DFT results

1. H-decorated B_Si near the interface of SiO2 on Si(001), interface model 3, 3.5 Å into the Si from interface 1: HSE06 (remark: one site in one model; not checked against measurements) binding energy of H relative to a free H atom (positive if bound), charge state 0 before and after binding 2.83 eV, binding energy of H relative to a free H atom (positive if bound), charge state -1 before and after binding 1.80 eV, H detachment energy to a free atom (electron chemical potential at the Si valence band top, positive if bound) 2.80 eV, BE relative to gas-phase atomic H (EF = (EC + EV)/2 of Si, positive = favorable binding) 2.23 eV, Eb vs. free H atom (EF = EC of Si, positive if bound) 1.80 eV